Computed values

crystal	space group	method	remark	result
Pt9NiCo2	P4/mmm	r2SCAN	-	volume 14.4 Å³/atom
AgGe2AsSe6	C2/c	r2SCAN+rVV10	-	band centre from the valence band top (filled shells, As 4s) -10.60 eV; electrons per atom (filled shells, As 4p) 2.8; electrons per atom (filled shells, Se 4p) 4.4; band centre from the valence band top (filled shells, Se 4p) -2.85 eV
PtCoZr2	Amm2	r2SCAN	-	electrons per atom (filled shells, Zr 4d) 3.0; band centre from the Fermi level (filled shells, Zr 4d) -2.33 eV; electrons per atom (filled shells, Co 3d) 7.9; band centre from the Fermi level (filled shells, Co 3d) -1.79 eV; electrons per atom (filled shells, Pt 5d) 8.9; band centre from the Fermi level (filled shells, Pt 5d) -4.24 eV
ZrPu3Rb4S8	R-3m	r2SCAN+rVV10	-	site moments (Pu) 4.86 μB; site moments (Zr) 0.19 μB
CrK3H7	Fmm2	r2SCAN	-	field gradient Vzz (Cr) 4.03 ×10²¹ V/m²; field gradient's asymmetry (Cr) 0.10; quadrupole coupling size (Cr) 14.6 MHz; highest NQR line (Cr) 7.32 MHz
ZnPdBaGe2	I-4m2	r2SCAN	-	states at the Fermi level per eV per atom of its element (Ba 5d) 0.38; states at the Fermi level per eV per atom of its element (Pd 4d) 0.27; states at the Fermi level per eV per atom of its element (Zn 3d) 0.014; states at the Fermi level per eV per atom of its element (Ge 4s) 0.041; states at the Fermi level per eV per atom of its element (Ge 4p) 0.44
AlRh6Fe	C2/m	r2SCAN	metallic, and in good metals electrons carry most of the heat	bulk over shear modulus 2.18; longitudinal sound speed 6.04 km/s; transverse sound speed 3.22 km/s; mean sound speed 3.60 km/s; Debye temperature 449 K; minimum lattice thermal conductivity 1.2 W/(m K)
In2Au4CaSr	R-3m	r2SCAN	-	interband ε2 (0.5 eV) 67; interband ε2 (0.75 eV) 27; interband ε2 (1 eV) 16; interband ε2 (1.25 eV) 15; interband ε2 (1.5 eV) 13; interband ε2 (2 eV) 6.8
AgHg2GaSe4	I-42m	r2SCAN+rVV10	-	mean Bader charge (Ag) 0.34 e; mean Bader charge (Hg) 0.43 e; mean Bader charge (Ga) 1.08 e; mean Bader charge (Se) -0.57 e
NpInLiBr6	P-31c	r2SCAN+U	-	volume 34.8 Å³/atom
VTi3	Fm-3m	r2SCAN	-	reflectance (450 nm) 49 %; reflectance (550 nm) 42 %; reflectance (633 nm) 41 %; reflectance (650 nm) 44 %
Al2Cu2Pd2TiMg	P-4m2	r2SCAN	-	unscreened plasma energy of free electrons 4.44 eV; least unscreened plasma energy over polarisations 4.11 eV; lowest plasmon 15.05 eV; sunlight absorbed by an opaque piece 43 %; daylight through a 10 nm film 25 %; width of hyperbolic range 0.00 eV
NiRuPt6	C2/m	r2SCAN	-	states at the Fermi level 1.07 per eV per atom
Pd4Hf3Mg	P4/mmm	r2SCAN	-	plasma frequency 5.27 eV; rms Fermi velocity 5.07 ×10⁵ m/s; resistivity times mean free path 9.40 ×10⁻¹⁶ Ω m²; lowest plasma frequency 5.16 eV; highest plasma frequency 5.49 eV; resistivity times mean free path along best axis 8.92 ×10⁻¹⁶ Ω m²
C6H6S6	P21/c	r2SCAN+rVV10 shifted to the HSE06 gap	-	refractive index at 589 nm (at 35° from a) 1.93; refractive index at 589 nm (at 48° from c) 2.13; refractive index at 589 nm (along b) 2.32
AuTi3CN	P-3m1	r2SCAN	-	width of hyperbolic range 0.00 eV; mean interband ε2 from 800 to 2500 nm 52
Th4GeAsS2	P2/m	r2SCAN+rVV10	-	interband ε2 (0.5 eV) 93; interband ε2 (0.75 eV) 35; interband ε2 (1 eV) 17; interband ε2 (1.25 eV) 11; interband ε2 (1.5 eV) 7.2; interband ε2 (2 eV) 7.2
Ir3MnY2	R-3m	r2SCAN	-	resistivity times mean free path along worst axis 17.7 ×10⁻¹⁶ Ω m²; spin polarisation of current 16 %
LiMgPd2In2	P-3m1	r2SCAN	-	wavelength (dip in reflectance) 390 nm; reflectance (dip in reflectance) 47 %
YbNbB2O6	R-3	r2SCAN	-	states at the Fermi level per eV per atom of its element (Yb 5d) 0.024; states at the Fermi level per eV per atom of its element (Yb 4f) 3.08; states at the Fermi level per eV per atom of its element (Nb 4d) 1.62; states at the Fermi level per eV per atom of its element (B 2p) 0.017; states at the Fermi level per eV per atom of its element (O 2p) 0.053
TiRb2Cl4F2	C2/m	r2SCAN+rVV10	-	electron mass (along b) 2.7 m_e; electron mass (at 2° from the normal to the ab plane) 2.8 m_e; electron mass (at 2° from a) 42 m_e
FrCmSe4	P4/nbm	r2SCAN+rVV10	-	electron density of states mass 1.8 m_e; effective density of conduction states at 300 K 6.1e+19 per cm³; distance to the next conduction band of its spin 0.24 eV; hole mass 0.60 m_e; hole density of states mass 1.4 m_e; effective density of valence states at 300 K 4.2e+19 per cm³
InK3O3	P-1	r2SCAN	-	calculated band gap 2.43 eV
K2Ca3Si3O10	C2/c	r2SCAN	-	electrons per atom (filled shells, K 3p) 6.0; band centre from the valence band top (filled shells, K 3p) -11.50 eV; electrons per atom (filled shells, Si 3p) 0.9; band centre from the valence band top (filled shells, Si 3p) -3.70 eV; electrons per atom (filled shells, O 2p) 5.3; band centre from the valence band top (filled shells, O 2p) -1.98 eV